AgAlTe2 (I-42d)
functional: DFT-HSE06
calculated smallest direct gap: 1.994 eV
experimental value: band gap = 2.27 eV (chalcopyrite, direct)